Calculated properties

[GGA-PBE] Ir₃Pt [No. 65]: lattice constant a = 5.497 Å, lattice constant b = 7.782 Å, lattice constant c = 2.764 Å, density = 21.68 g/cm³, mean distance to the nearest neighbour = 2.749 Å, shortest distance from Ir to its first shell of neighbours = 2.749 Å
[GGA-PBEsol] TaWSe₂Te₂ [No. 156], +3% biaxial strain in the (0001) plane: density of states within about 0.2 eV of the Fermi level = 0.510 states/eV per atom
[r²SCAN] ordered Sn₀.₅GeSi₁.₅N₄ [No. 5], -0.8% biaxial strain in the (001) plane: volume = 10.9 Å³/atom
[PBEsol+D3] tricopper silicide (Cu₃Si) [No. 187]: density of states within about 0.2 eV of the Fermi level = 0.324 states/eV per atom